{"formula": "(110) Mo₆Ti surface", "sg": "C2/m", "case": "8.6 Å film", "xc": "DFT-r2SCAN", "surface energy σ [J/m^2]": 3.21}
{"formula": "MoSTe", "sg": "R3m", "case": "atomically thin sheet, 1 layer", "xc": "PET-OMAD-S+D3(BJ) (machine-learned potential)", "cleavage energy E_cl [J/m^2]": 1.08}